formula & symmetry & theory & remark & formation energy per atom [eV per atom] \\
\hline
ZnGaAlSe3Te & P1 & PET-OMAD-S (machine-learned potential) & - & -0.61 \\
Ca$_{2}$In$_{4}$S$_{5}$O$_{3}$ & Cm, monoclinic & HSE06 hybrid DFT & doubtful: it includes the strain energy of another functional's geometry & -1.38 \\
CdSnS$_{2}$ & P6$_{3}$mc, hexagonal & r2SCAN+rVV10 & - & -0.57 \\
Ti$_{2}$CrMn$_{2}$Fe & C2/m, monoclinic & MACE-MPA-0 (machine-learned potential) & - & -0.27 \\
RbCuS & P63/mmc & SCAN & - & -0.81 \\
Y2CuIn & Fm-3m & HSE06 hybrid DFT & - & -0.44 \\
Hf$_{2}$SnSSe$_{5}$ & P3m1, trigonal & DFT-LDA & - & -1.10 \\
SnSi$_{3}$ & Imm2, orthorhombic & vdW-DF3-opt1 & - & 0.13 \\
Ba$_{3}$Sr$_{3}$AsP$_{2}$Br$_{3}$ & Cm, monoclinic & r2SCAN meta-GGA & - & -1.89 \\
ScAg$_{2}$Al$_{3}$ & P6/mmm, hexagonal & HSE06 hybrid DFT & - & -0.22 \\
Cs$_{3}$KS$_{2}$ & P$\bar{4}$m2, tetragonal & SevenNet-l3i5+D3(BJ) (machine-learned potential) & - & -1.12 \\
Ba$_{2}$CoGa & R3m, rhombohedral & HSE06 hybrid DFT & - & 0.14 \\
Zr2Pt2GeSi & R3m & PET-OMat-S (machine-learned potential) & - & -1.02 \\
YSc2AlN4 & R3m & TM & - & -1.68 \\
Se2I & C2/m & DFT-LDA & - & -0.15 \\
LaSc$_{2}$NC$_{2}$ & P$\bar{3}$m1, trigonal & RPA@r2SCAN & - & -0.49 \\
Cs$_{2}$Zn$_{2}$SnTe$_{4}$ & C2/m, monoclinic & r2SCAN+SOC & - & -0.77 \\
Sn$_{6}$SSe$_{3}$Te$_{2}$ & Pmm2, orthorhombic & HSE06 hybrid DFT & doubtful: it includes the strain energy of another functional's geometry & -0.32 \\
V2AlZn5 & C222 & DFT (PBEsol) & - & 0.08 \\
Sc$_{2}$SnP & Cmcm, orthorhombic & HSE06 hybrid DFT & - & -1.13 \\
BaCu$_{2}$Al & R$\bar{3}$m, rhombohedral & PET-MAD-S 1.6 (machine-learned potential) & - & -0.22 \\
Hf$_{2}$CN & Pmma, orthorhombic & rev-vdW-DF2 & - & -1.40 \\
NiAsS & Pmn21 & DFT-LDA & - & -0.48 \\
3R β-CuCNS & - & HSE06 hybrid DFT & - & 0.09 \\
tetragonal YMn2SiP & No. 107 & r2SCAN+rVV10 & - & -0.88 \\
Ru2TiCN2 & I4/mmm & r2SCAN meta-GGA & - & 0.01 \\
Ag$_{2}$In$_{2}$TeSe$_{3}$ & C2, monoclinic & HSE06 hybrid DFT & - & -0.51 \\
AlAsSiS & P3m1, trigonal & HSE06+D3(BJ) & - & -0.56 \\
NiAl$_{2}$ & Cmcm, orthorhombic & HSE06 hybrid DFT & - & -0.38 \\
Ti$_{4}$C$_{2}$AsSe & P$\bar{6}$m2, hexagonal & AM05 & doubtful: it includes the strain energy of another functional's geometry & -1.09 \\
Ta3Ge2Sn & P3m1 & DFT-LDA & - & 0.40 \\
Ti2Mo2Ru & I4/mmm & vdW-DF2 & doubtful: it includes the strain energy of another functional's geometry & -0.39 \\